Simulation summary

## LaScO<sub>2</sub>Te in Cmcm, No. 63
r²SCAN results
band gap E<sub>g</sub> neglecting spin-orbit coupling (r2SCAN): 1.79 eV